| formula | space group | system | method | result |
|---|---|---|---|---|
| La₂CuZnSi₂ | P6̄m2 | neutral La vacancy (VLa), 24 atoms/cell | TM | density of states within about 0.4 eV of the Fermi level 0.553 states/eV per atom |
| double perovskite Ba₂CoWO₆ | - | Sb replacing Co (SbCo), site fraction 1/4 | DFT-r2SCAN | density of states within about 0.4 eV of the Fermi level 0.229 states/eV per atom; spin polarisation near the Fermi level -89.30 %; net spin moment of the cell 7.771 μB; largest spin moment on one atom 2.492 μB |
| Ir8Pt | I4/mmm | - | r2SCAN+D3(BJ) | density of states within about 0.4 eV of the Fermi level 0.953 states/eV per atom |
| B19 TiPd | - | - | M11-L | density of states within about 0.4 eV of the Fermi level 1.306 states/eV per atom |